Relaxed structures from a DFT study of F on C's site at the threading edge (a-type) dislocation in SiC (P63mc)

They can include metastable forms and reference structures, such as a clean host or a free molecule. Learned potentials proposed many of the starting structures, and made any amorphous part.

The defect in the perfect supercell (C239FSi240, charge -1), relaxed in r2SCAN:
480
Lattice="15.3883 -15.992 0 15.3883 15.992 0 0 0 10.0766" pbc="T T T"
Si 13.835 -13.31 0.019
Si 12.302 -10.655 0.011
Si 15.361 -10.593 0.022
Si 18.465 -10.64 0.019
Si 13.839 -7.973 0.007
Si 16.93 -7.979 0.01
Si 20.007 -7.991 0.006
Si 15.389 -5.323 0.002
Si 18.469 -5.324 0.004
Si 21.546 -5.33 0.002
Si 24.622 -5.336 0.002
Si 16.929 -2.662 -0.001
Si 20.006 -2.663 0.002
Si 23.082 -2.665 0.004
Si 26.151 -2.674 0.001
Si 21.544 0 0.002
Si 24.621 -0.002 0.006
Si 27.72 -0.042 0.045
Si 23.085 2.662 0.002
Si 26.16 2.652 0.009
Si 24.622 5.326 0.002
Si 7.695 7.993 0
Si 12.314 10.661 0
Si 13.832 13.383 0.043
Si 16.852 -13.062 0.14
Si 30.209 -0.316 0.252
C 4.618 -2.671 1.844
C 3.041 0.028 1.757
C 6.159 0.004 1.846
C 13.849 -13.32 1.908
C 12.311 -10.654 1.899
C 15.384 -10.631 1.915
C 18.466 -10.641 1.907
C 7.697 -7.998 1.881
C 10.773 -7.993 1.888
C 13.846 -7.981 1.896
C 16.928 -7.983 1.9
C 20.006 -7.989 1.894
C 6.159 -5.334 1.868
C 9.236 -5.33 1.876
C 12.311 -5.324 1.885
C 15.389 -5.323 1.891
C 18.467 -5.325 1.893
C 21.543 -5.33 1.891
C 24.617 -5.336 1.89
C 7.698 -2.667 1.862
C 10.774 -2.663 1.876
C 13.851 -2.662 1.884
C 16.928 -2.662 1.888
C 20.004 -2.664 1.891
C 23.079 -2.668 1.892
C 26.156 -2.67 1.895
C 9.236 0.001 1.869
C 12.313 0.001 1.879
C 15.39 0.002 1.884
C 18.466 0.001 1.887
C 21.54 -0.001 1.891
C 24.609 -0.004 1.896
C 27.654 0.015 1.933
C 4.615 2.668 1.874
C 7.694 2.664 1.872
C 10.773 2.665 1.878
C 13.851 2.665 1.881
C 16.929 2.665 1.884
C 20.006 2.664 1.887
C 23.084 2.664 1.892
C 26.159 2.671 1.898
C 6.154 5.331 1.886
C 9.232 5.327 1.882
C 12.311 5.328 1.882
C 15.39 5.329 1.882
C 18.469 5.328 1.883
C 21.546 5.328 1.885
C 24.622 5.332 1.891
C 7.693 7.993 1.888
C 10.768 7.988 1.886
C 13.85 7.992 1.884
C 16.931 7.99 1.879
C 20.008 7.992 1.878
C 12.302 10.647 1.889
C 15.393 10.652 1.88
C 18.47 10.656 1.869
C 13.839 13.278 1.927
C 16.926 13.327 1.865
C 15.395 -15.968 1.972
C 16.92 -13.243 1.962
Si 4.598 -0.879 2.427
Si 13.85 -11.542 2.536
Si 9.235 -8.886 2.517
Si 12.311 -8.88 2.525
Si 15.384 -8.865 2.537
Si 18.47 -8.87 2.533
Si 21.544 -8.884 2.52
Si 7.696 -6.221 2.506
Si 10.773 -6.217 2.514
Si 13.848 -6.209 2.522
Si 16.929 -6.21 2.526
Si 20.007 -6.214 2.524
Si 23.083 -6.22 2.521
Si 6.156 -3.554 2.489
Si 9.235 -3.553 2.502
Si 21.545 -3.553 2.522
Si 24.621 -3.557 2.522
Si 12.311 -3.549 2.513
Si 15.39 -3.548 2.519
Si 18.468 -3.55 2.522
Si 1.537 -0.874 2.481
Si 7.693 -0.89 2.49
Si 10.773 -0.887 2.505
Si 13.851 -0.886 2.513
Si 16.929 -0.886 2.518
Si 20.006 -0.887 2.521
Si 23.08 -0.89 2.523
Si 26.148 -0.887 2.538
Si 29.214 -0.903 2.477
Si 3.063 1.784 2.485
Si 6.153 1.775 2.496
Si 9.232 1.776 2.504
Si 12.312 1.778 2.51
Si 15.39 1.778 2.514
Si 18.468 1.777 2.517
Si 21.547 1.775 2.52
Si 24.627 1.772 2.526
Si 27.69 1.773 2.542
Si 4.615 4.445 2.518
Si 7.693 4.44 2.511
Si 10.772 4.442 2.511
Si 13.851 4.443 2.513
Si 16.929 4.442 2.514
Si 20.008 4.441 2.515
Si 23.086 4.439 2.52
Si 26.161 4.441 2.525
Si 9.233 7.104 2.517
Si 12.311 7.107 2.514
Si 15.389 7.108 2.512
Si 18.468 7.106 2.511
Si 21.546 7.105 2.512
Si 10.77 9.767 2.518
Si 13.849 9.775 2.514
Si 16.928 9.771 2.505
Si 20.006 9.772 2.502
Si 12.308 12.42 2.534
Si 15.382 12.428 2.516
Si 18.464 12.438 2.489
Si 15.39 -14.204 2.555
Si 16.925 -11.5 2.584
C 4.633 -0.899 4.327
C 15.393 -14.213 4.446
C 13.855 -11.545 4.43
C 9.238 -8.887 4.412
C 12.315 -8.883 4.42
C 15.39 -8.877 4.43
C 18.467 -8.881 4.427
C 21.542 -8.886 4.415
C 7.702 -6.224 4.4
C 10.777 -6.22 4.409
C 13.852 -6.214 4.417
C 16.929 -6.214 4.42
C 20.005 -6.218 4.418
C 23.08 -6.222 4.415
C 6.168 -3.563 4.381
C 9.241 -3.557 4.397
C 12.315 -3.552 4.407
C 15.391 -3.551 4.413
C 18.467 -3.552 4.416
C 21.542 -3.555 4.417
C 24.616 -3.559 4.415
C 1.555 -0.896 4.384
C 7.705 -0.893 4.383
C 10.778 -0.889 4.399
C 13.853 -0.887 4.408
C 16.929 -0.887 4.412
C 20.006 -0.888 4.416
C 23.082 -0.89 4.419
C 26.157 -0.896 4.43
C 29.239 -0.896 4.426
C 3.08 1.767 4.389
C 6.157 1.775 4.392
C 9.235 1.776 4.399
C 12.313 1.777 4.405
C 15.39 1.777 4.409
C 18.468 1.777 4.412
C 21.547 1.776 4.415
C 24.627 1.774 4.422
C 27.707 1.779 4.435
C 4.615 4.442 4.412
C 7.694 4.44 4.406
C 10.772 4.441 4.406
C 13.851 4.441 4.408
C 16.929 4.441 4.409
C 20.008 4.44 4.41
C 23.087 4.439 4.415
C 26.165 4.441 4.421
C 9.232 7.104 4.411
C 12.311 7.106 4.41
C 15.39 7.106 4.407
C 18.469 7.104 4.406
C 21.548 7.104 4.407
C 10.77 9.768 4.414
C 13.85 9.771 4.41
C 16.93 9.768 4.402
C 20.011 9.767 4.397
C 12.304 12.431 4.425
C 15.395 12.432 4.408
C 18.476 12.429 4.383
C 16.93 -11.544 4.468
Si 12.314 -10.663 5.047
Si 7.699 -8 5.03
Si 10.775 -7.997 5.037
Si 13.85 -7.992 5.045
Si 16.929 -7.991 5.049
Si 20.007 -7.994 5.044
Si 6.162 -5.336 5.017
Si 9.237 -5.333 5.026
Si 12.313 -5.329 5.034
Si 15.39 -5.327 5.04
Si 18.468 -5.328 5.042
Si 21.546 -5.33 5.041
Si 24.622 -5.333 5.039
Si 4.627 -2.672 4.986
Si 7.7 -2.67 5.012
Si 10.776 -2.665 5.025
Si 13.852 -2.663 5.033
Si 16.93 -2.663 5.038
Si 20.007 -2.664 5.04
Si 23.085 -2.667 5.041
Si 26.158 -2.671 5.044
Si 0.014 -0.012 5.048
Si 3.103 -0.024 4.972
Si 6.16 -0.011 4.99
Si 9.237 -0.003 5.018
Si 12.314 0.001 5.028
Si 15.391 0.001 5.033
Si 18.469 0.001 5.037
Si 21.548 -0.002 5.041
Si 24.628 -0.005 5.048
Si 27.712 -0.011 5.05
Si 4.613 2.66 5.019
Si 7.694 2.662 5.022
Si 10.772 2.665 5.027
Si 13.851 2.666 5.031
Si 16.93 2.666 5.034
Si 20.009 2.664 5.036
Si 23.09 2.661 5.041
Si 6.155 5.328 5.035
Si 9.232 5.329 5.032
Si 12.311 5.331 5.032
Si 15.39 5.331 5.032
Si 18.469 5.33 5.032
Si 21.549 5.327 5.034
Si 24.627 5.327 5.04
Si 7.694 7.994 5.038
Si 10.772 7.995 5.036
Si 13.85 7.998 5.033
Si 16.929 7.996 5.029
Si 20.009 7.993 5.027
Si 12.311 10.66 5.042
Si 15.39 10.662 5.033
Si 18.47 10.658 5.018
Si 13.851 13.328 5.04
Si 16.935 13.321 5.01
Si 16.933 -13.353 5.074
Si 13.856 -13.326 5.061
Si 15.388 -10.656 5.064
Si 18.47 -10.659 5.06
Si 26.169 2.66 5.051
C 3.173 -0.061 6.82
C 13.865 -13.324 6.947
C 12.316 -10.662 6.937
C 15.396 -10.664 6.947
C 18.471 -10.666 6.948
C 7.701 -8.002 6.919
C 10.776 -7.997 6.926
C 13.853 -7.993 6.933
C 16.93 -7.993 6.936
C 20.006 -7.997 6.933
C 6.168 -5.344 6.905
C 9.24 -5.335 6.915
C 12.315 -5.329 6.923
C 15.391 -5.328 6.929
C 18.468 -5.329 6.93
C 21.544 -5.332 6.93
C 24.62 -5.335 6.928
C 4.647 -2.692 6.876
C 7.708 -2.673 6.901
C 10.779 -2.667 6.914
C 13.854 -2.664 6.922
C 16.93 -2.664 6.926
C 20.006 -2.665 6.928
C 23.083 -2.667 6.93
C 26.157 -2.672 6.925
C 6.186 -0.013 6.88
C 9.246 -0.003 6.906
C 12.317 0 6.917
C 15.392 0 6.922
C 18.469 0 6.926
C 21.547 -0.001 6.929
C 24.628 -0.002 6.935
C 27.717 -0.003 6.937
C 4.619 2.663 6.912
C 7.697 2.663 6.911
C 10.774 2.664 6.916
C 13.851 2.665 6.92
C 16.929 2.665 6.922
C 20.008 2.664 6.925
C 23.087 2.663 6.929
C 26.168 2.661 6.939
C 6.156 5.329 6.924
C 9.233 5.329 6.92
C 12.311 5.329 6.92
C 15.39 5.329 6.92
C 18.468 5.328 6.921
C 21.548 5.327 6.923
C 24.626 5.327 6.929
C 7.694 7.993 6.926
C 10.772 7.992 6.925
C 13.85 7.993 6.921
C 16.929 7.992 6.918
C 20.009 7.99 6.915
C 12.311 10.656 6.93
C 15.389 10.656 6.921
C 18.473 10.652 6.907
C 13.856 13.318 6.928
C 16.94 13.311 6.893
C 16.951 -13.38 6.99
C 0.052 -0.011 6.965
Si 4.629 -4.459 7.529
Si 7.7 -4.448 7.538
Si 10.775 -4.442 7.548
Si 3.109 -1.821 7.496
Si 6.167 -1.787 7.521
Si 9.24 -1.78 7.538
Si 12.315 -1.776 7.549
Si 4.656 0.873 7.501
Si 7.708 0.883 7.53
Si 10.778 0.887 7.544
Si 6.155 3.549 7.546
Si 9.234 3.552 7.547
Si 12.312 3.554 7.55
Si 18.469 8.88 7.545
Si 21.55 8.876 7.545
Si 16.931 11.543 7.542
Si 18.464 -12.453 7.573
Si 12.319 -12.444 7.574
Si 15.403 -12.448 7.586
Si 10.775 -9.776 7.562
Si 13.85 -9.771 7.57
Si 16.93 -9.77 7.571
Si 20.007 -9.775 7.564
Si 9.236 -7.111 7.551
Si 12.312 -7.106 7.559
Si 15.39 -7.104 7.564
Si 18.469 -7.105 7.564
Si 21.546 -7.108 7.561
Si 13.852 -4.44 7.556
Si 16.93 -4.44 7.56
Si 20.008 -4.441 7.561
Si 23.086 -4.443 7.561
Si 26.162 -4.444 7.562
Si 15.391 -1.775 7.554
Si 18.469 -1.776 7.558
Si 21.548 -1.777 7.561
Si 24.627 -1.78 7.564
Si 27.701 -1.785 7.561
Si 1.698 0.761 7.588
Si 13.853 0.889 7.551
Si 16.931 0.889 7.554
Si 20.009 0.887 7.558
Si 23.09 0.885 7.564
Si 26.176 0.88 7.581
Si 29.269 0.884 7.578
Si 24.629 3.547 7.565
Si 15.39 3.554 7.552
Si 18.469 3.553 7.554
Si 21.549 3.55 7.557
Si 7.695 6.217 7.555
Si 10.772 6.218 7.553
Si 13.851 6.219 7.552
Si 16.929 6.218 7.551
Si 20.008 6.215 7.551
Si 23.088 6.214 7.555
Si 9.234 8.883 7.558
Si 12.312 8.884 7.558
Si 15.389 8.884 7.553
Si 13.85 11.551 7.573
Si 15.405 14.203 7.557
C 9.233 -7.107 9.446
C 4.628 -4.462 9.423
C 7.699 -4.446 9.433
C 10.772 -4.438 9.443
C 3.104 -1.834 9.389
C 6.166 -1.783 9.417
C 9.239 -1.777 9.433
C 12.314 -1.775 9.443
C 15.39 -1.775 9.449
C 27.659 -1.8 9.436
C 4.649 0.891 9.392
C 7.706 0.887 9.425
C 10.778 0.888 9.439
C 13.853 0.889 9.445
C 16.928 0.888 9.449
C 29.186 0.943 9.441
C 6.147 3.552 9.442
C 9.232 3.552 9.441
C 12.311 3.552 9.444
C 15.39 3.552 9.447
C 18.467 3.552 9.448
C 7.692 6.216 9.45
C 10.771 6.214 9.448
C 13.85 6.216 9.447
C 16.928 6.215 9.445
C 20.007 6.214 9.445
C 23.084 6.215 9.449
C 15.388 8.88 9.446
C 18.469 8.876 9.439
C 21.549 8.875 9.439
C 16.93 11.538 9.436
C 15.42 14.17 9.422
C 12.301 -12.426 9.467
C 18.444 -12.443 9.475
C 15.342 -12.338 9.479
C 10.767 -9.767 9.456
C 16.926 -9.752 9.467
C 20.005 -9.771 9.46
C 13.828 -9.736 9.464
C 12.304 -7.094 9.453
C 15.388 -7.098 9.459
C 18.469 -7.1 9.459
C 21.544 -7.108 9.455
C 26.154 -4.454 9.456
C 13.851 -4.437 9.45
C 16.929 -4.438 9.454
C 20.006 -4.44 9.455
C 23.081 -4.445 9.456
C 18.466 -1.776 9.453
C 21.541 -1.777 9.455
C 24.612 -1.781 9.458
C 20.004 0.888 9.452
C 23.077 0.887 9.457
C 26.151 0.879 9.47
C 21.545 3.551 9.452
C 24.621 3.552 9.458
C 9.23 8.878 9.452
C 12.308 8.877 9.451
C 13.841 11.552 9.462
F 16.434 -14.602 9.915
Si 3.071 -0.028 9.858
Si 4.63 -2.685 10.038
Si 6.166 -0.004 10.038
Si 7.696 -8.001 10.069
Si 10.77 -7.993 10.075
Si 6.16 -5.34 10.056
Si 9.234 -5.331 10.064
Si 12.308 -5.322 10.073
Si 7.699 -2.668 10.051
Si 10.774 -2.663 10.064
Si 13.851 -2.662 10.071
Si 9.238 0 10.057
Si 12.314 0.002 10.066
Si 15.391 0.002 10.072
Si 18.467 0.001 10.075
Si 4.612 2.65 10.067
Si 7.692 2.661 10.059
Si 10.772 2.665 10.065
Si 13.851 2.666 10.069
Si 16.929 2.665 10.072
Si 20.007 2.664 10.074
Si 6.156 5.327 10.075
Si 9.233 5.328 10.07
Si 12.311 5.33 10.07
Si 15.389 5.33 10.07
Si 18.467 5.329 10.07
Si 21.546 5.327 10.073
Si 10.772 7.993 10.074
Si 13.85 7.996 10.071
Si 16.926 7.995 10.067
Si 20.007 7.992 10.065
Si 15.38 10.668 10.068
Si 18.466 10.655 10.056
Si 16.938 13.319 10.052

The defect in the perfect supercell (C239FSi240, charge -1), relaxed in r2SCAN:
480
Lattice="15.3883 -15.992 0 15.3883 15.992 0 0 0 10.0766" pbc="T T T"
Si 15.354 -15.677 0.016
Si 6.177 -5.356 0.01
Si 9.244 -5.337 0.003
Si 4.684 -2.74 0.025
Si 7.726 -2.681 0.014
Si 10.788 -2.668 0.004
Si 6.251 -0.018 0.024
Si 9.269 -0.003 0.01
Si 12.326 0.001 0.002
Si 4.577 2.633 0.007
Si 7.691 2.664 0.007
Si 10.775 2.669 0.002
Si 13.851 2.67 -0.001
Si 9.23 5.333 -0.001
Si 16.924 8.006 0.001
Si 20.003 7.998 0.002
Si 23.086 7.988 -0.001
Si 15.394 10.688 -0.001
Si 18.466 10.67 0.008
Si 16.936 13.377 0.009
Si 3.476 -0.235 0.186
C 13.831 -13.319 1.864
C 16.931 -13.342 1.891
C 12.3 -10.656 1.873
C 15.379 -10.664 1.863
C 18.463 -10.68 1.866
C 7.697 -8.001 1.888
C 10.771 -7.996 1.883
C 13.847 -7.995 1.877
C 16.927 -8.004 1.875
C 20.002 -8.009 1.879
C 6.171 -5.343 1.898
C 9.243 -5.335 1.892
C 12.316 -5.331 1.885
C 15.393 -5.335 1.881
C 18.468 -5.338 1.88
C 21.543 -5.338 1.881
C 24.622 -5.331 1.881
C 4.653 -2.687 1.918
C 7.717 -2.675 1.904
C 10.786 -2.668 1.893
C 13.858 -2.667 1.887
C 16.931 -2.669 1.883
C 20.005 -2.67 1.881
C 23.081 -2.669 1.879
C 26.161 -2.663 1.876
C 0.009 -0.001 1.903
C 6.195 -0.018 1.917
C 9.255 -0.004 1.898
C 12.322 0 1.891
C 15.393 0 1.886
C 18.465 -0.001 1.883
C 21.538 -0.002 1.881
C 24.611 0 1.876
C 27.691 0.006 1.867
C 4.621 2.649 1.893
C 7.699 2.66 1.895
C 10.776 2.666 1.891
C 13.851 2.668 1.888
C 16.925 2.668 1.886
C 19.999 2.666 1.883
C 23.072 2.666 1.88
C 26.145 2.667 1.873
C 6.152 5.32 1.887
C 9.233 5.33 1.888
C 12.311 5.335 1.888
C 15.387 5.336 1.888
C 18.462 5.334 1.887
C 21.538 5.332 1.885
C 24.614 5.33 1.88
C 7.693 7.991 1.884
C 10.774 8 1.885
C 13.851 8.004 1.887
C 16.927 8.003 1.89
C 20.005 7.998 1.89
C 12.316 10.671 1.882
C 15.394 10.674 1.89
C 18.473 10.665 1.896
C 13.86 13.338 1.871
C 16.942 13.333 1.896
C 3.174 -0.055 1.988
Si 15.382 -14.213 2.495
Si 13.84 -11.551 2.498
Si 16.925 -11.565 2.488
Si 9.235 -8.888 2.515
Si 12.31 -8.886 2.509
Si 15.386 -8.893 2.502
Si 18.462 -8.905 2.502
Si 21.541 -8.895 2.514
Si 7.705 -6.228 2.525
Si 10.779 -6.223 2.518
Si 13.854 -6.224 2.512
Si 16.929 -6.23 2.509
Si 20.005 -6.232 2.51
Si 23.084 -6.223 2.512
Si 6.181 -3.571 2.542
Si 9.251 -3.561 2.528
Si 12.321 -3.557 2.52
Si 15.395 -3.56 2.514
Si 18.469 -3.562 2.512
Si 21.544 -3.56 2.511
Si 24.625 -3.552 2.51
Si 1.547 -0.887 2.53
Si 7.725 -0.898 2.542
Si 10.788 -0.891 2.526
Si 13.858 -0.891 2.519
Si 16.93 -0.892 2.515
Si 20.003 -0.892 2.513
Si 23.079 -0.891 2.51
Si 26.158 -0.884 2.504
Si 29.244 -0.88 2.497
Si 3.082 1.769 2.525
Si 6.161 1.768 2.531
Si 9.239 1.776 2.526
Si 12.315 1.778 2.521
Si 15.389 1.778 2.518
Si 18.463 1.776 2.515
Si 21.538 1.776 2.512
Si 24.614 1.777 2.507
Si 27.691 1.782 2.499
Si 4.607 4.427 2.516
Si 7.692 4.439 2.521
Si 10.773 4.445 2.52
Si 13.85 4.447 2.519
Si 16.925 4.446 2.518
Si 20.001 4.443 2.516
Si 23.078 4.442 2.513
Si 26.156 4.441 2.506
Si 9.234 7.108 2.516
Si 12.313 7.115 2.517
Si 15.388 7.115 2.519
Si 18.465 7.112 2.52
Si 21.544 7.107 2.518
Si 10.777 9.78 2.513
Si 13.854 9.785 2.517
Si 16.929 9.783 2.522
Si 20.01 9.774 2.526
Si 18.478 12.442 2.533
Si 12.321 12.453 2.506
Si 15.395 12.457 2.519
Si 4.684 -0.925 2.615
C 15.365 -14.201 4.387
C 13.838 -11.541 4.391
C 16.915 -11.527 4.371
C 9.232 -8.885 4.409
C 12.308 -8.881 4.403
C 15.383 -8.875 4.394
C 18.465 -8.892 4.401
C 21.543 -8.892 4.409
C 7.702 -6.222 4.419
C 10.777 -6.219 4.412
C 13.851 -6.216 4.406
C 16.929 -6.223 4.404
C 20.005 -6.227 4.406
C 23.083 -6.223 4.408
C 6.171 -3.56 4.434
C 9.246 -3.558 4.421
C 12.318 -3.554 4.414
C 15.393 -3.556 4.409
C 18.467 -3.559 4.407
C 21.542 -3.559 4.406
C 24.62 -3.555 4.405
C 1.538 -0.879 4.42
C 7.711 -0.894 4.434
C 10.783 -0.89 4.42
C 13.855 -0.889 4.413
C 16.928 -0.891 4.41
C 20 -0.892 4.407
C 23.073 -0.891 4.404
C 26.144 -0.889 4.395
C 29.211 -0.887 4.38
C 3.071 1.775 4.417
C 6.156 1.769 4.427
C 9.236 1.775 4.421
C 12.313 1.778 4.416
C 15.388 1.777 4.413
C 18.462 1.776 4.41
C 21.536 1.776 4.407
C 24.609 1.777 4.402
C 27.683 1.78 4.393
C 4.611 4.432 4.413
C 7.694 4.438 4.416
C 10.773 4.443 4.415
C 13.85 4.445 4.414
C 16.925 4.445 4.413
C 20 4.444 4.411
C 23.076 4.443 4.407
C 26.152 4.444 4.401
C 9.235 7.107 4.412
C 12.313 7.112 4.412
C 15.389 7.113 4.414
C 18.465 7.112 4.415
C 21.542 7.109 4.414
C 10.775 9.776 4.409
C 13.854 9.781 4.412
C 16.93 9.781 4.418
C 20.009 9.776 4.421
C 12.313 12.445 4.404
C 18.474 12.446 4.429
C 15.393 12.452 4.417
C 4.638 -0.898 4.48
Si 13.837 -13.321 5.015
Si 16.904 -13.307 4.991
Si 12.306 -10.66 5.024
Si 15.38 -10.654 5.01
Si 18.451 -10.673 5.028
Si 7.697 -7.999 5.037
Si 10.773 -7.997 5.032
Si 13.848 -7.995 5.026
Si 16.925 -8.003 5.024
Si 20 -8.007 5.03
Si 6.164 -5.335 5.047
Si 9.241 -5.334 5.041
Si 12.316 -5.331 5.035
Si 15.392 -5.335 5.03
Si 18.467 -5.338 5.029
Si 21.543 -5.337 5.03
Si 24.622 -5.33 5.031
Si 10.782 -2.667 5.042
Si 13.856 -2.667 5.036
Si 16.93 -2.669 5.032
Si 20.005 -2.67 5.03
Si 23.081 -2.668 5.029
Si 26.16 -2.661 5.026
Si 9.245 -0.001 5.048
Si 12.318 0 5.04
Si 15.392 -0.001 5.036
Si 18.465 -0.002 5.033
Si 21.538 -0.002 5.03
Si 24.612 -0.001 5.025
Si 27.684 0.003 5.014
Si 30.75 0.013 4.999
Si 4.604 2.654 5.048
Si 7.692 2.662 5.045
Si 10.773 2.667 5.041
Si 13.85 2.668 5.038
Si 16.926 2.667 5.035
Si 20.001 2.666 5.033
Si 23.076 2.664 5.029
Si 26.152 2.665 5.023
Si 6.147 5.322 5.036
Si 9.231 5.33 5.038
Si 12.311 5.335 5.037
Si 15.388 5.336 5.037
Si 18.464 5.334 5.036
Si 21.541 5.331 5.034
Si 24.619 5.329 5.03
Si 7.692 7.991 5.033
Si 10.773 8.001 5.035
Si 13.851 8.006 5.036
Si 16.927 8.005 5.039
Si 20.005 7.999 5.04
Si 12.314 10.672 5.033
Si 15.391 10.677 5.039
Si 18.469 10.671 5.046
Si 13.85 13.347 5.033
Si 4.629 -2.672 5.071
Si 7.709 -2.67 5.053
Si 3.06 0.012 5.081
Si 6.17 -0.004 5.07
Si 16.931 13.347 5.051
C 16.892 -13.255 6.832
C 30.706 0.004 6.845
C 13.823 -13.314 6.897
C 12.297 -10.654 6.911
C 18.455 -10.675 6.921
C 15.366 -10.638 6.893
C 7.694 -7.997 6.926
C 10.769 -7.993 6.92
C 13.842 -7.987 6.913
C 16.924 -8 6.914
C 20.001 -8.008 6.92
C 6.163 -5.333 6.935
C 9.239 -5.332 6.929
C 12.313 -5.327 6.923
C 15.39 -5.332 6.919
C 18.466 -5.337 6.919
C 21.542 -5.338 6.92
C 24.621 -5.331 6.92
C 7.709 -2.67 6.939
C 10.781 -2.665 6.93
C 13.855 -2.665 6.924
C 16.929 -2.668 6.921
C 20.003 -2.67 6.92
C 23.078 -2.669 6.918
C 26.157 -2.662 6.915
C 9.244 -0.001 6.935
C 12.318 0.001 6.928
C 15.391 0.001 6.924
C 18.463 -0.001 6.921
C 21.534 -0.002 6.918
C 24.604 0 6.913
C 27.666 0.007 6.896
C 4.604 2.649 6.941
C 7.692 2.662 6.936
C 10.774 2.667 6.93
C 13.85 2.669 6.927
C 16.925 2.668 6.924
C 19.998 2.666 6.922
C 23.07 2.666 6.918
C 26.142 2.669 6.911
C 6.15 5.32 6.924
C 9.232 5.331 6.927
C 12.311 5.336 6.926
C 15.387 5.336 6.926
C 18.462 5.335 6.925
C 21.537 5.333 6.923
C 24.612 5.333 6.918
C 7.692 7.99 6.922
C 10.774 8.001 6.924
C 13.852 8.005 6.925
C 16.927 8.004 6.928
C 20.003 8 6.929
C 12.316 10.672 6.923
C 15.393 10.676 6.927
C 18.468 10.67 6.937
C 13.855 13.346 6.925
C 16.934 13.35 6.944
C 4.628 -2.666 6.953
C 3.043 0.023 6.975
C 6.165 -0.005 6.953
Si 12.294 -12.432 7.543
Si 15.362 -12.414 7.521
Si 10.765 -9.771 7.548
Si 13.837 -9.764 7.54
Si 16.914 -9.784 7.541
Si 15.387 -7.112 7.547
Si 18.462 -7.118 7.548
Si 20.004 -4.449 7.55
Si 23.081 -4.446 7.55
Si 26.161 -4.436 7.549
Si 21.541 -1.78 7.55
Si 24.618 -1.776 7.547
Si 27.698 -1.761 7.544
Si 23.072 0.888 7.548
Si 26.142 0.891 7.541
Si 29.203 0.899 7.525
Si 1.411 0.978 7.478
Si 24.611 3.555 7.548
Si 18.422 -12.467 7.556
Si 19.989 -9.792 7.551
Si 9.234 -7.109 7.557
Si 12.309 -7.105 7.551
Si 21.538 -7.118 7.551
Si 4.625 -4.445 7.57
Si 7.703 -4.446 7.566
Si 10.778 -4.442 7.559
Si 13.854 -4.444 7.553
Si 16.93 -4.447 7.551
Si 3.089 -1.757 7.585
Si 6.17 -1.783 7.576
Si 9.245 -1.778 7.566
Si 12.319 -1.777 7.559
Si 15.393 -1.778 7.554
Si 18.467 -1.78 7.552
Si 4.606 0.872 7.583
Si 7.704 0.887 7.57
Si 10.781 0.89 7.562
Si 13.854 0.891 7.558
Si 16.928 0.89 7.554
Si 20 0.888 7.552
Si 6.138 3.542 7.563
Si 9.23 3.554 7.561
Si 12.311 3.559 7.558
Si 15.388 3.559 7.556
Si 18.462 3.557 7.555
Si 21.537 3.555 7.552
Si 7.686 6.212 7.555
Si 10.77 6.224 7.556
Si 13.849 6.229 7.557
Si 16.925 6.227 7.557
Si 20.001 6.223 7.557
Si 23.079 6.218 7.554
Si 9.231 8.884 7.553
Si 12.313 8.897 7.554
Si 15.389 8.901 7.558
Si 18.464 8.893 7.562
Si 21.546 8.882 7.561
Si 13.856 11.575 7.554
Si 16.928 11.574 7.566
Si 15.392 14.273 7.562
C 18.364 -12.57 9.446
C 12.266 -12.417 9.436
C 15.298 -12.373 9.396
C 10.756 -9.764 9.442
C 13.825 -9.752 9.435
C 16.915 -9.787 9.436
C 19.978 -9.816 9.444
C 12.305 -7.1 9.445
C 15.388 -7.112 9.442
C 18.463 -7.118 9.442
C 21.534 -7.125 9.446
C 13.855 -4.443 9.448
C 16.93 -4.446 9.445
C 20.004 -4.449 9.445
C 23.079 -4.449 9.445
C 26.161 -4.437 9.444
C 15.395 -1.777 9.449
C 18.467 -1.779 9.447
C 21.541 -1.78 9.444
C 24.618 -1.778 9.442
C 27.699 -1.762 9.438
C 16.928 0.891 9.449
C 19.998 0.889 9.446
C 23.065 0.889 9.442
C 26.123 0.894 9.436
C 29.13 0.928 9.401
C 18.46 3.558 9.449
C 21.532 3.556 9.447
C 24.599 3.557 9.441
C 23.076 6.217 9.448
C 9.23 8.883 9.447
C 12.316 8.903 9.45
C 13.869 11.596 9.448
C 9.232 -7.109 9.451
C 4.647 -4.486 9.464
C 7.709 -4.453 9.461
C 10.779 -4.442 9.454
C 3.172 -1.861 9.485
C 6.197 -1.798 9.473
C 9.255 -1.78 9.461
C 12.323 -1.776 9.454
C 4.726 0.848 9.484
C 7.748 0.887 9.464
C 10.794 0.891 9.457
C 13.859 0.892 9.452
C 6.134 3.533 9.458
C 9.232 3.555 9.456
C 12.312 3.56 9.453
C 15.387 3.56 9.451
C 7.685 6.209 9.451
C 10.771 6.225 9.451
C 13.849 6.229 9.452
C 16.924 6.227 9.452
C 19.999 6.222 9.451
C 15.39 8.902 9.453
C 18.464 8.892 9.456
C 21.551 8.87 9.455
C 16.932 11.581 9.46
C 15.448 14.37 9.453
F 2.142 0.492 9.828
Si 13.812 -13.308 10.047
Si 16.633 -13.477 10.069
Si 12.294 -10.653 10.061
Si 18.422 -10.743 10.057
Si 15.361 -10.649 10.052
Si 10.77 -7.995 10.07
Si 13.842 -7.992 10.065
Si 16.927 -8.014 10.063
Si 19.991 -8.027 10.067
Si 12.315 -5.331 10.073
Si 15.393 -5.338 10.069
Si 18.467 -5.342 10.068
Si 21.541 -5.343 10.068
Si 24.624 -5.33 10.069
Si 13.859 -2.668 10.074
Si 16.932 -2.67 10.071
Si 20.006 -2.671 10.069
Si 23.082 -2.669 10.067
Si 26.168 -2.658 10.065
Si 15.394 0 10.074
Si 18.465 -0.001 10.071
Si 21.536 -0.002 10.068
Si 24.605 0.002 10.064
Si 27.667 0.013 10.055
Si 16.925 2.668 10.074
Si 19.998 2.667 10.071
Si 23.07 2.666 10.067
Si 26.139 2.671 10.061
Si 6.139 5.312 10.073
Si 12.31 5.338 10.075
Si 15.386 5.338 10.075
Si 18.461 5.335 10.075
Si 21.537 5.332 10.072
Si 24.613 5.33 10.068
Si 7.689 7.988 10.071
Si 10.775 8.006 10.072
Si 13.852 8.011 10.074
Si 12.325 10.69 10.069
Si 13.893 13.406 10.061
